First-principles data

PBEsol gives a (110) film of YScIrZn (≈10 Å thick, Sc → Zr substitution at the outermost Sc sites) a mean density of states in a window of roughly ±0.2 eV centred on EF of 0.730 states/eV per atom.